First-principles data

[DFT-LDA] CsBaInTe3 (C2/m, No. 12): magnetic moment = 0.00 μB/atom
[DFT (PBEsol)] Sc2Pd2Pb (P4/mbm, No. 127): magnetic moment = 0.00 μB/atom
[DFT (r2SCAN)] TiMo2B4 (Immm): magnetic moment = 0.00 μB/atom
[DFT (PBEsol)] TaSBr (Imm2, No. 44): magnetic moment = 0.00 μB/atom